DFT results

HSE06 + transition-state theory with a kT/h prefactor predicts that a Ge dangling bond (backed by two Ge and one O) near the interface of GeO2 on Ge(001) (0.9 Å into the Ge from interface 1, total charge 0, reaction: Ge-H → H in one of that atom's back bonds) (remark: one path at one site in one model; the bonds that change differ from those named; not checked against measurements) has a log10 of the zero-point-corrected forward rate per second (at 125 °C) of -4.1, a log10 of the zero-point-corrected forward rate per second (at 400 °C) of 3.1, a log10 of the zero-point-corrected reverse rate per second (at 125 °C) of 5.5 and a log10 of the zero-point-corrected reverse rate per second (at 400 °C) of 8.7.
r2SCAN ΔSCF on r2SCAN+rVV10 geometries gives a surface Cu atom (bonded to 9 Cu, and to N of the adsorbate; 0.1 Å above the adsorbate-free surface's top heavy atom) beside intact adsorbed 1,2,4-triazole on clean Cu(111) (coverage = 1.14/nm2) (remark: its lab check passed, but had no case like this) a core-level Cu 2p3/2 binding energy (from the Fermi level, calibrated to one measured line) of 932.59 eV, a core-level Cu 2p3/2 binding-energy shift (relative to the substrate's own line) of -0.21 eV, an initial-state part of the Cu 2p3/2 shift (relative to the substrate's own line) of -0.08 eV and a final-state (screening) part of the Cu 2p3/2 shift (relative to the substrate's own line) of -0.13 eV.
transition-state theory on optB88-vdW//r2SCAN+rVV10 gives the reaction Ru(dmbd)(CO)3 → Ru(CO)3* + dmbd* (Ru(dmbd)(CO)3 = tricarbonyl(2,3-dimethylbutadiene)ruthenium) at a full inhibitor layer of butanethiol (bound by BuSH → C4H9S* + ½ H2; 5.6 per nm²), less one molecule per cell, on TiN(100) (clean surface) (surface cell area 1.78 nm², p = 10 Pa) (remark: not checked against measurements; from a constrained structure, not a true saddle; its electronic state is in doubt; the inhibitors move aside, over an unknown barrier; the reference layer relaxed to a lower form; with estimated vibrations) a log10 of the rate constant of the reaction from the adsorbed state in s⁻¹ (250 °C) of -35.2.
PBEsol on r2SCAN geometries predicts that a primary N recoil in Si3N4 (single run in a 182-atom β-Si3N4 supercell at 0 K, primary knock-on atom on a threefold axis with 3 Si nearest neighbours, launched with 32.6 eV roughly 3° off [11-20], 22° from head-on with one of them, on a line missing the N atom 4.8 Å ahead by 0.2 Å) (remark: not checked against measurements) has a potential energy over the perfect crystal's (at the trajectory's highest frame) of 23.80 eV.
PBE0-D3(BJ) on r2SCAN+rVV10 geometries predicts that one CO molecule in amorphous SiO2 (densified) (most stable location in one simulation box, center-to-nearest-atom distance in undisturbed glass: 2.78 Å, shortest contact: C···O 2.68 Å) (remark: not checked against measurements; the glass is a bond-switching model) has a solution energy (from the free gas, negative if bound) of 0.06 eV.
HSE06 at r2SCAN's lattice gives a nearest-neighbor Si_Ga–Va_O pair in InGaZnO4 (P2/m, #10) (Ga and Zn ordered in rows, charge +1, C1 but nearly Cs symmetry, local vibrational mode: the 2nd highest of 4, mainly a stretch of O-Si) (remark: its lab check passed, but had no case like this) a harmonic wavenumber of 880 cm-1.
DFT (r2SCAN) gives an O atom (neighbours Zn at 1.91 Å (which has 4 O), In at 2.15 Å (5 O), In at 2.35 Å (6 O), In at 2.43 Å (6 O); 2.79 Å from the defect) at an O vacancy (charge +2; the missing O was bonded to 2 In and 2 Zn; nearest metals Zn at 1.9 Å, In at 2.2 Å, In at 2.3 Å, Zn at 2.6 Å and Ga at 3.2 Å) in non-crystalline In–Ga–Zn oxide with [In]:[Ga]:[Zn] = 5:1:6 (remark: such values missed their lab check; a learned potential made the glass; the sign means little, as η is near 1) a quadrupole coupling C_Q of ¹⁷O of 3.17 MHz and a field-gradient asymmetry η of 0.88.
RPBE//rev-vdW-DF2 gives the reaction TiCl4* + SiCl3* → TiCl3* + SiCl4* on Si-terminated TiSi(210) (axes b < c < a) an activation barrier from the separately adsorbed reactants of 2.06 eV.
r2SCAN+rVV10 predicts that a pseudomorphic Zn film on Au(100) (remark: this method missed its lab check on wetting) has an energy per atom to add monolayer 1 from the unstrained bulk metal (negative if it wets) of -0.14 eV, an energy per atom to add monolayer 2 from the unstrained bulk metal of -0.05 eV, an energy per atom to add monolayer 3 from the unstrained bulk metal of 0.05 eV, a change in surface energy from the first monolayer, against the bulk metal of -0.28 J/m², a binding energy per atom of the first monolayer against free atoms (positive if bound) of 1.83 eV and an energy per atom to bury the first monolayer under the substrate's top layer of -0.50 eV.
scalar-relativistic Hartree-Fock predicts that the F–K pair (neutral atoms, isolated) (lowest state found, referenced to the free atoms) (remark: not checked against measurements) has an interaction energy (0.4 Å apart) of 818.5 eV, an interaction energy (0.45 Å apart) of 619.1 eV, an interaction energy (0.5 Å apart) of 469.0 eV, an interaction energy (0.6 Å apart) of 260.9 eV, an interaction energy (0.7 Å apart) of 147.5 eV and an interaction energy (0.8 Å apart) of 86.43 eV.
LAK on r2SCAN geometries gives a Ga atom (neighbours O at 1.83, 1.83 and 1.94 Å; nearest metal Ga at 2.75 Å; 1.85 Å from the defect) with the most spin in its sphere at an O vacancy (charge +1; the missing O was bonded to 2 Ga and 1 Zn; nearest metals Ga at 1.8 Å, Ga at 1.8 Å, Zn at 2.7 Å, Ga at 3.5 Å and Zn at 3.5 Å) in non-crystalline In–Ga–Zn oxide with [In]:[Ga]:[Zn] = 2:3:1 (remark: a learned potential made the glass; this form is never the stable one in HSE06) a net s spin on the atom (in its PAW sphere) of 0.044 electrons, a net p spin on the atom (in its PAW sphere) of 0.086 electrons and a net d spin on the atom (in its PAW sphere) of 0.015 electrons.
PBEsol on HSE06 geometries predicts that a nearest-neighbor O_i–O_i pair in m-HfO2 (charge -1, spin 1/2, about C1 symmetry, nucleus: Hf with 8 O at 2.05 to 2.33 Å, 2.16 Å from the atom with the most spin) (remark: this charge is never the stable one) has a net spin on the atom (in its Voronoi cell) of -0.009 electrons.